DFT results

formula & space group & system & method & remark & result \\
\hline
orthorhombic zirconium antimonide ZrSb & Cmcm & H_i× defect, 36-site supercell & hybrid DFT (HSE06) & - & electronic DOS in a window of about ±0.4 eV centered on the Fermi energy 0.416 states/eV per atom \\
triclinic YSeS & P1 & - & M06-SX & - & mixing energy relative to YS2 and YSe2 in the C2/m structure 22.80 meV/atom \\
monoclinic Pb4SnSe2Te3 & C2/m & (010) facet, slab thickness = 8.9 Å & SevenNet-l3i5 (machine-learned potential) & - & surface energy per unit area 0.20 J/m2 \\
tetragonal Co-Pd-Ni compound Co3PdNi2 & P4/mmm & (101) facet, slab thickness = 9.8 Å & EAM (force field) & - & surface energy per unit area 2.01 J/m2 \\
tetragonal Ti-Rh-Pd compound Ti3Rh2Pd & P4/mmm & (101) facet, slab thickness = 11.2 Å & HSE12s & - & work function Φ 3.79 eV \\
rhombohedral HgInPSe & R3m & (11-20) facet, slab thickness = 10.5 Å & HISS & - & ionisation energy 6.02 eV \\
kesterite Cu2ZnGeS4 & I-4 & Ca substituting for Zn, 1 in 5 & r2SCAN+D3(BJ)-ATM & - & ΔE_sub -1.84 eV \\
monoclinic Cu2HgSnSSe3 & Cm & Ga_Sn defect, substituted fraction x = 1/4 & DFT (PBEsol) & - & ΔE_sub -0.51 eV \\
orthorhombic Sc4SbTe3 & Cmmm & V_Sc× defect (next to 1 Sb and 5 Te), 32-site supercell & HSE12s & - & electronic DOS in a window of about ±0.4 eV centered on the Fermi energy 0.473 states/eV per atom \\
monoclinic barium iridium oxide BaIrO3 & C2/c & As_O defect (site 5 of 5), substituted fraction x = 1/18 & DFT (r2SCAN) & - & electronic DOS in a window of about ±0.4 eV centered on the Fermi energy 0.592 states/eV per atom \\
cubic Ba2CdPoO6 & Fm-3m & I_Po defect, substituted fraction x = 1/4 & r2SCAN+rVV10 & - & calculated largest energy gap near the Fermi level 0.908 eV; calculated ε(lowest unoccupied) − ε(highest occupied) 0.000 eV \\
tetragonal Fe-Ni-W compound FeNi5W2 & I4/mmm & - & WC & doubtful: it includes the strain energy of another functional's geometry & mixing energy relative to Fe3W and Ni3W in the Pm-3m structure -64.50 meV/atom \\
SrRu2O6 & P-31m & Cl substituting for O, 1 in 18 & MS1 & doubtful: it includes the strain energy of another functional's geometry & ΔE_sub -0.20 eV \\
tetragonal zirconium manganese boride ZrMn2B2 & I4/mmm & V_Zr× defect, 25-site supercell & DFT (PBEsol) & - & electronic DOS in a window of about ±0.4 eV centered on the Fermi energy 0.779 states/eV per atom; spin polarisation in the vicinity of the Fermi level 31.42 %; net spin magnetisation per cell 8.046 μB; maximum spin magnetic moment on a single atom 1.119 μB \\
orthorhombic MnSn2SbO8 & Cmmm & - & HSEsol & - & maximum spin magnetic moment on a single atom 3.765 μB \\
hexagonal Hf-Zr-In compound HfZr6In & P-6m2 & - & hybrid DFT (HSE06) & - & electronic DOS in a window of about ±0.4 eV centered on the Fermi energy 0.614 states/eV per atom \\
fergusonite-type EuNbO4 & - & - & HISS & - & maximum spin magnetic moment on a single atom 5.953 μB \\
tetragonal Y-Ir-Ni-Al compound Y2Ir3NiAl4 & P-4m2 & Ni_i× defect, 30-atom simulation cell, with respect to the elemental phases & DFT (LDA) & doubtful: it includes the strain energy of another functional's geometry & ΔE_f 0.46 eV \\
YRhPtSi2 & Cmme & Ca substituting for Y, 1 in 6 & hybrid DFT (HSE06) & doubtful: it includes the strain energy of another functional's geometry & ΔE_sub 1.09 eV \\
monoclinic Hf2Zr3SSe9 & Cm & - & r2SCAN+rVV10 & doubtful: it includes the strain energy of another functional's geometry & mixing energy relative to Hf5SSe9 and Zr5SSe9 in the Cm structure 0.117 meV/atom \\
rhombohedral InGa3BP5 & R3m & (11-20) facet, slab thickness = 5.7 Å & hybrid DFT (HSE06) & doubtful: the cells may differ in a second way, such as a distortion that only some of them made, so their differences needn't come from the stated change & calculated bandgap energy 0.77 eV \\
tetragonal Hf-Mn-Fe compound Hf5MnFe4 & P4/mmm & - & DFT (PBEsol) & - & magnetic moment 0.03 Bohr magnetons per atom \\
cubic palladium silver antimonide Pd2AgSb & Fm-3m & (110) facet, slab thickness = 4.6 Å & DFT (r2SCAN) & - & ⟨d_NN⟩ 2.695 Å; slab thickness between the outermost nuclei 2.898 Å; min. internuclear distance 2.669 Å \\
K5LiSb2 & R-3m & (10-10) surface, 8.6 Å film & DFT (PBEsol) & - & work function Φ 2.44 eV \\